Task: estimate the DFT (r2SCAN) result for a neutral Ru-on-Pd antisite in RuPdGaAl (space group Pmmm) (32-atom cell).
Answer: mean outward displacement of first-shell atoms from the defect site -0.057 Å and max. displacement of host atoms 0.060 Å